Calculated properties

L12 NbCo₃ (space group No. 221), uniaxially strained by +1.6% along [001], zero transverse strain / r²SCAN / mean NN distance 2.546 angstrom / smallest first-neighbour distance of niobium 2.546 angstrom / distance from niobium to the furthest atom in its first coordination sphere 2.567 angstrom
In₂GaPBi₂ (space group No. 119), at the lattice parameters of In₂GaPSb₂ / r²SCAN / mean NN distance 2.624 angstrom / mean distance between the bismuth site and the 4 closest atoms 2.747 angstrom
Pb₂CdSnSe₂S₂ (space group No. 6), +1.6% biaxial (100) strain at constant perpendicular cell length / r²SCAN / mean NN distance 2.827 angstrom / smallest first-neighbour distance of lead 2.823 angstrom / distance from lead to the furthest atom in its first coordination sphere 3.449 angstrom
InF₃ (space group No. 167), -3% biaxial strain parallel to (0001) / r²SCAN / mean NN distance 2.082 angstrom / smallest first-neighbour distance of fluorine 2.082 angstrom / distance from fluorine to the furthest atom in its first coordination sphere 2.082 angstrom / out-of-plane strain normal to (0001) 2.188 %